Within r2SCAN, Y6SbAs2S3 in C2/m is found to have a R(450 nm) of 27 %, a R(550 nm) of 21 %, a R(633 nm) of 17 % and a R(650 nm) of 16 %.

Y2IrGa3 in P63/mmc was studied in r2SCAN, where its R(450 nm) equals 48 %, its R(550 nm) equals 50 %, its R(633 nm) equals 49 % and its R(650 nm) equals 49 %.

Sr2InAs2 in Cmc21 was studied in r2SCAN+rVV10, where its R(450 nm) equals 35 %, its R(550 nm) equals 31 %, its R(633 nm) equals 30 % and its R(650 nm) equals 31 %.

Within r2SCAN, Ni4B3 in C2/c is found to have a R(450 nm) of 49 %, a R(550 nm) of 53 %, a R(633 nm) of 55 % and a R(650 nm) of 55 %.

In2Pd2Sc in P-3m1 was studied in r2SCAN, where its R(450 nm) equals 49 %, its R(550 nm) equals 50 %, its R(633 nm) equals 53 % and its R(650 nm) equals 53 %.

Cu4PdCa in F-43m was studied in r2SCAN, where its R(450 nm) equals 55 %, its R(550 nm) equals 57 %, its R(633 nm) equals 61 % and its R(650 nm) equals 62 %.

Within r2SCAN, RuCuAl2 in P4/mmm is found to have a R(450 nm) of 29 %, a R(550 nm) of 51 %, a R(633 nm) of 55 % and a R(650 nm) of 56 %.

Within r2SCAN, ZnRbFr2F6 in Fm-3m is found to have a R(450 nm) of 20 %, a R(550 nm) of 10 %, a R(633 nm) of 5 % and a R(650 nm) of 5 %.